Computed values

Pb2Cu(BO3)2 in P21/c | r2SCAN+U | electric field gradient (EFG) Vzz at lead nuclei -17.6 ×10²¹ V/m² | (Vxx − Vyy)/Vzz at the Pb site 0.14 | electric field gradient (EFG) Vzz at copper nuclei -6.98 ×10²¹ V/m² | (Vxx − Vyy)/Vzz at the Cu site 0.16 | magnitude of the Cu quadrupole coupling constant 37.1 MHz | highest Cu NQR frequency 18.6 MHz
LuBiRu2O7 in Imma | r2SCAN | electric field gradient (EFG) Vzz at lutetium nuclei -34.2 ×10²¹ V/m² | (Vxx − Vyy)/Vzz at the Lu site 0.18 | magnitude of the Lu quadrupole coupling constant 2889 MHz | highest Lu NQR frequency 617 MHz | electric field gradient (EFG) Vzz at bismuth nuclei -9.85 ×10²¹ V/m² | (Vxx − Vyy)/Vzz at the Bi site 0.84